First-principles data

crystal & symmetry & method & result \\
\hline
Cs$_{2}$LiMn(CN)$_{6}$ & #225 & r2SCAN meta-GGA & electrons per atom (filled shells, N 2p) 3.6; band centre from the valence band top (filled shells, N 2p) -3.85 eV \\
Sr$_{2}$CmMoO$_{6}$ & #14 & r²SCAN+U & theoretical band gap 1.1 eV \\
lithium terbium tetraphosphate & #15 & r2SCAN meta-GGA & electron density of states mass 0.53 m_e; effective density of conduction states at 300 K 9.7e+18 per cm³; distance to the next conduction band 0.54 eV; hole mass 23 m_e; hole density of states mass 16 m_e; effective density of valence states at 300 K 1.6e+21 per cm³ \\
V4MnFe3 & P4/mmm & r2SCAN meta-GGA & volume 13 Å³ per atom \\
Ca$_{3}$Cu$_{7}$Ge$_{4}$ & #44 & r2SCAN meta-GGA & volume 17 Å³ per atom \\
LaNi$_{6}$Al$_{6}$ & #71 & r2SCAN meta-GGA & width of hyperbolic range 0.00 eV; mean interband ε2 from 800 to 2500 nm 43 \\
Sr$_{2}$Pt$_{3}$AgSb$_{4}$ & #115 & r2SCAN meta-GGA & states at the Fermi level per eV per atom of its element (Sr 4d) 0.22; states at the Fermi level per eV per atom of its element (Pt 5d) 0.26; states at the Fermi level per eV per atom of its element (Ag 4d) 0.065; states at the Fermi level per eV per atom of its element (Sb 5s) 0.047; states at the Fermi level per eV per atom of its element (Sb 5p) 0.37 \\
Ba$_{2}$AuGa$_{7}$ & #115 & r2SCAN meta-GGA & interband ε2 (0.5 eV) 69; interband ε2 (0.75 eV) 37; interband ε2 (1 eV) 26; interband ε2 (1.25 eV) 21; interband ε2 (1.5 eV) 22; interband ε2 (2 eV) 24 \\